Calculated properties

[r2SCAN molecular dynamics] HCl-modified (3.6 nm⁻²) reconstructed a-Al2O3 surface with OH, recoil ejection of AlCl(OH2) from the surface, simulated at 0 K in a 1.11 nm² cell, one trajectory: AlCl(OH2) (3 Al-O bonds to the surface, Al 1.47 Å below the highest atom) kicked as a whole along the outward normal with 10.38 eV, the departing fragment being the kicked atoms plus any ligands held on them, less any that have broken away (remark: may be off, as the trajectory didn't conserve energy well; a learned potential made the glass): normal kinetic energy of the departing fragment at 10.3 fs = 9.25 eV, normal kinetic energy of the departing fragment at 22.3 fs = 6.97 eV, normal kinetic energy of the departing fragment at 35.8 fs = 4.71 eV, normal kinetic energy of the departing fragment at 52.3 fs = 3.14 eV, normal kinetic energy of the departing fragment at 71.8 fs = 1.91 eV, normal kinetic energy of the departing fragment at 100.3 fs = 0.91 eV
[r2SCAN molecular dynamics] pristine Al(110) after an uptake of 6.7 Cl atoms nm⁻², recoil ejection of Al from the surface, kick along the outward normal to the Al atom, which has 7 Al-Al and 2 Al-Cl bonds to the surface and lies 2.08 Å below the highest atom, 0.90 nm² cell at 0 K, one trajectory after a recoil of 8.192 eV, the departing fragment being the kicked atoms with any ligands that hung on them, less any that have broken away: normal kinetic energy of the departing fragment at 143.04 fs = 0.68 eV, normal kinetic energy of the departing fragment at 162.52 fs = 0.65 eV, normal kinetic energy of the departing fragment at 188.38 fs = 1.23 eV